Calculated properties

Task: estimate the r2SCAN+rVV10 result for the reaction B-O-H* + GaMe3 → B-O-GaMe2* + CH4 (next cycle's ligand exchange; following O-H* + BCl3 → O-BCl2* + HCl and then O-BCl2* + H2O → O-BCl(OH)* + HCl and then O-BCl(OH)* + H2O → O-B(OH)2* + HCl; the grafted B is bonded to one O of the surface) on α-cristobalite SiO2(101) slab with 4.9 single Si–OH groups per square nanometer of surface (1.63 nm² cell) (remark: this method missed its lab check on barriers).
Answer: forward barrier from the adsorbed state 0.95 eV, energy of the transition state with respect to the infinitely separated reactants 0.09 eV, reverse activation energy relative to the adsorbed products 1.47 eV and overall energy barrier including desorption (largest rise from any state to a subsequent one) 0.95 eV

Task: estimate the RPBE//r2SCAN+rVV10 result for the reaction O-H* + Ta(NMe2)5 → O-Ta(NMe2)4* + HNMe2 (first ligand exchange) on Ge(100)-(2×1) with OH-Ge-Ge-H dimers, all oriented the same way along the row (1.28 nm² cell) (remark: r2SCAN+rVV10 missed its lab check on barriers).
Answer: Ea (relative to the adsorbed state) 0.16 eV, TS energy vs. separated reactants 1.46 eV, reverse activation energy from the adsorbed products 1.24 eV and overall energy barrier including desorption (largest rise from any state to a later one) 1.46 eV

Task: estimate the HSE06-D3(BJ)//r2SCAN+rVV10 result for the etch step (*Si)GeBr3 + HBr(g) → *SiH + GeBr4(g) (HBr breaking the last Ge-Si back bond) on hydrogen-terminated silicon (111) with one Si-H bond per top-layer atom (1.15 nm² cell) (remark: r2SCAN+rVV10 missed its lab check on barriers).
Answer: forward barrier from the adsorbed state 2.31 eV, ETS (relative to separated reactants) 2.00 eV, reverse activation energy relative to the adsorbed products 2.16 eV and overall energy barrier (largest increase from any state to a subsequent one, including desorption) 2.31 eV

Task: estimate the RPBE//r2SCAN+rVV10 result for the reaction N-SiF3* + NH3 → N-SiF2(NH2)* + HF (co-reactant's ligand exchange; following N-H* + SiF4 → N-SiF3* + HF; the grafted Si is bonded to one NH of the surface) on NH2/NH-terminated β-Si3N4(0001) (6.0 and 6.0 nm⁻², respectively) (1.50 nm² cell) (remark: r2SCAN+rVV10 missed its lab check on barriers).
Answer: forward barrier from the adsorbed state 0.75 eV, energy of the transition state with respect to the infinitely separated reactants 0.75 eV, reverse activation energy relative to the adsorbed products 0.36 eV and overall energy barrier including desorption (largest rise from any state to a subsequent one) 0.91 eV

Q: What does HSE06-D3(BJ)//r2SCAN+rVV10 give for the etch step CF4(g) → CF3 (on 1 Al and 1 O) + F (on 1 Al) (CF4 breaking its C-F bond) on unpassivated surface of amorphous Al2O3 (1.11 nm² cell) (remark: not checked against measurements; one patch of a glass that a learned potential made)?
A: The forward barrier from the adsorbed state is 1.78 eV, the ETS (relative to separated reactants) is 1.57 eV, the reverse barrier is 3.88 eV and the overall energy barrier (largest rise from any state to a later one) is 1.78 eV.